First-principles data

When a vacancy on the Si sublattice (V_Si) in zinc blende SiGe (an ordered alloy, charge -2, spin 1, about C3v symmetry, nucleus: Ge with 4 Si at 2.40 to 2.42 Å, 4.12 Å from the atom with the most spin, mean of 6 alike) is calculated with HSE (remark: the ground state is unsure), the net spin on the atom (in its Voronoi cell) is 0.031 electrons, the net s spin on the atom (in its PAW sphere) is 0.003 electrons, the net p spin on the atom (in its PAW sphere) is 0.017 electrons and the net d spin on the atom (in its PAW sphere) is 0.001 electrons.
When W on Hf's site in monoclinic HfO2 (P21/c) (charge -1, spin 3/2, about C1 symmetry, nucleus: W with 7 O at 2.03 to 2.72 Å, part of the defect and with the most spin) is calculated with r²SCAN on HSE06 geometries, the net spin on the atom (in its Voronoi cell) is 2.200 electrons.
When Mg on Si's site in α-quartz SiO2 (P3221) (charge -1, spin 1/2, about C1 symmetry, nucleus: Si with 4 O at 1.60 to 1.62 Å, 3.5 Å from the atom with the most spin) is calculated with DD-PBE0 on HSE06 geometries (remark: HSE06, which gave the structure, may spread the hole too far), the net spin on the atom (in its Voronoi cell) is 0.000 electrons.
We ran r²SCAN on HSE06 geometries on B on Si's site next to interstitial H in 4H-SiC (P63mc) (4H polytype, charge -1, spin 1/2, on the hexagonal site of Si, about C3v symmetry, nucleus: Si with 4 C at 1.87 to 1.91 Å, 2.55 Å from the atom with the most spin, mean of 3 alike) and found that its net spin on the atom (in its Voronoi cell) is 0.048 electrons.
When interstitial Si in diamond cubic Si (Fd-3m) (charge +1, spin 1/2, about C3v symmetry, nucleus: Si with 4 Si at 2.38 to 2.39 Å, 2.79 Å from the atom with the most spin) is calculated with DD-PBE0 on HSE06 geometries (remark: this charge is never the stable one), the net spin on the atom (in its Voronoi cell) is 0.014 electrons.
We ran PBEsol on HSE06 geometries on Ti on Si's site next to a vacancy of N in β-Si3N4 (P63/m) (charge 0, spin 1/2, on the N site with 3 Si at a mean 1.73 Å, about Cs symmetry, nucleus: Si with 4 N at 1.70 to 1.75 Å, 2.96 Å from the atom with the most spin, mean of 2 alike) and found that its net spin on the atom (in its Voronoi cell) is 0.004 electrons.
When a vacancy on the O sublattice paired with a vacancy on the Zr sublattice (V_O–V_Zr) in monoclinic ZrHfO4 (No. 7) (polar orthorhombic phase, Hf and Zr in alternate (001) planes, charge -3, spin 1/2, on the O site with 1 Hf and 2 Zr at a mean 2.11 Å, about C1 symmetry, nucleus: Hf with 7 O at 2.04 to 2.25 Å, 6.07 Å from the atom with the most spin) is calculated with r²SCAN on HSE06 geometries, the net spin on the atom (in its Voronoi cell) is 0.002 electrons.